| formula | case | theory | remark | result |
|---|---|---|---|---|
| F-terminated amorphous HfO2 (6.7 F nm⁻²) | surface Hf atom (bonded to 4 O and 2 F, and to N of the adsorbate; 3.3 Å below the adsorbate-free surface's top heavy atom) beside intact adsorbed N2H4, adsorption density 0.84 nm⁻² | HSE06 ΔSCF on r2SCAN+rVV10 geometries | its lab check passed, but had no case like this; one small patch, and a learned potential made the glass; the surface is metastable, as it has a lower form; a bond of the surface opens; less sure for a transition metal in a compound | Hf 4f7/2 binding energy shift relative to the substrate peak 0.76 eV |
| amorphous InGaZnO4 with 6.9 OH per nm² | Hf atom (in Cl2HHfO; bonded to O and 2 Cl, and to 3 O of the surface) of the adsorbed product of the step O-HfCl3* + H2O → O-HfCl2(OH)* + HCl (earlier: HfCl4 binds at O-H and loses Cl as HCl), coverage 0.86 per nm² | PBEsol ΔSCF on r2SCAN+rVV10 geometries | not checked against measurements; one small patch, and a learned potential made the glass; the surface is metastable, as it has a lower form; the product may have lower forms; less sure for a transition metal in a compound | EB(Hf 4f7/2) − EB(Hf 4f7/2 of Hf bonded to 4 Cl in gas-phase HfCl4) -3.17 eV |
| β-Si3N4(0001) surface with 6.0 F and 6.0 NH per nm² | Hf atom (bonded to 4 F, and to F of the surface) of intact adsorbed HfF4, adsorption density 0.67 nm⁻² | r2SCAN ΔSCF on r2SCAN+rVV10 geometries | not checked against measurements; less sure for a transition metal in a compound | EB(Hf 4f7/2) − EB(Hf 4f7/2 of Hf bonded to 4 F in gas-phase HfF4) -1.42 eV; initial-state contribution to the Hf 4f7/2 core-level shift relative to Hf bonded to 4 F in gas-phase HfF4 -0.39 eV; Hf 4f7/2 final-state shift (screening part only) vs. Hf bonded to 4 F in HfF4(g) -1.03 eV |